DFT results

| crystal | space group | system | method | remark | result |
|---|---|---|---|---|---|
| Mg₅Pd₄In₄ | I4/m | - | GGA-PBEsol | - | volume 19.5 Å³/atom |
| Ti₂VSi₂Ge | Cmmm | (100) facet, 10.6 Å thick film | r²SCAN | - | work function 4.06 eV |
| Ga5N3Se3 | Pmm2 | - | PET-OMAD-S (machine-learned potential) | - | formation energy -0.43 eV/atom |
| Ti₃Cu₂AgS₈ | R3̄m | - | PET-MAD-S 1.6 (machine-learned potential) | - | elastic Debye temperature 342.1 K |
| InGaPSb | P4̄m2 | Sb-site Si (next to 4 Ga), 1 in every 8 substituted | HSE | - | computed widest gap near the Fermi level 0.440 eV; computed gap between filled and empty levels 0.000 eV |
| TiSn₂TaS₈ | - | two-dimensional structure | TASK | - | density of states within about 0.4 eV of the Fermi level 0.198 states/eV per atom |
| MnNiN₂ | I4̄2d | (110) facet, 7.5 Å thick film | r²SCAN | - | work function 5.03 eV |
| Re₂S₃Te | P1̄ | S-site Cl (site 2 of 3), 1 in every 18 substituted | rVV10 | - | substitution energy 1.54 eV |
| WMo₂Cr | P4/mmm | Cr-site Fe, 1 in every 8 substituted | r2SCAN+rVV10 | doubtful: the cells may be in different spin or electronic states, so their differences needn't come from the stated change | density of states within about 0.4 eV of the Fermi level 0.568 states/eV per atom; spin polarisation near the Fermi level 7.87 %; net spin moment of the cell 3.981 μB |
| CrRh3 | P63/mmc | - | GGA-PBEsol | - | density of states within about 0.4 eV of the Fermi level 1.044 states/eV per atom; spin polarisation near the Fermi level 18.13 %; largest spin moment on one atom 0.651 μB |
| ZrTa2AlC2 | P63/mmc | - | MS0 | - | density of states within about 0.4 eV of the Fermi level 0.279 states/eV per atom |
| AgCu₂SbS₄ | I4̄2m | neutral native Cu interstitial, pure-element reservoirs, 32-atom supercell | r²SCAN | - | formation energy 1.01 eV |
| CaLaCo4P4 | P4/mmm | - | r²SCAN | - | lattice constant a 3.834 Å; lattice constant c 10.21 Å |
| AgGaP₂Se₄S₂ | C2 | - | MACE-MPA-0+D3(BJ) (machine-learned potential) | - | volume 22.5 Å³/atom |
| Ba₂Sr₇ | P3̄m1 | (101̄1) facet, 10.5 Å thick film | r2SCAN+D3(BJ)+SOC | - | computed band gap 0.00 eV |
| NaLiBe₂P₂ | P3̄m1 | Be-site Ga, 1 in every 8 substituted | r2SCAN+rVV10 | - | substitution energy 1.37 eV |
| MoMn₂B₄ | Immm | (100) facet, 7.5 Å thick film | HISS | doubtful | work function 4.84 eV |
| Ta3Mo5 | I4mm | - | r²SCAN | - | volume 16.4 Å³/atom |
| SrOsO3 | C2/m | (001) surface, 12.3 Å film | HSE | - | computed band gap 0.58 eV |
| Hf2TaIr | P4/mmm | (110) surface, 9.2 Å film | DFT-LDA | - | density of states within about 0.2 eV of the Fermi level 0.845 states/eV per atom |
| YRh₂Ga₂ | Cmme | Ga-site In (4-fold site), 1 in every 12 substituted | r2SCAN+SOC | - | density of states within about 0.4 eV of the Fermi level 0.470 states/eV per atom |
| Cd₅S₂Se₂Te | P1 | neutral Cu in an interstitial position, pure-element reservoirs, 30-atom supercell | SCAN+rVV10 | doubtful: it includes the strain energy of another functional's geometry | formation energy 1.82 eV |
| LaAu₆ | C2/c | (010) facet, 7.8 Å thick film | HSE | - | computed band gap 0.00 eV |
| K₃NbSe₂Te₂ | Fmm2 | (110) facet, 8.1 Å thick film | r2SCAN+D3(BJ) | - | electron affinity 3.60 eV |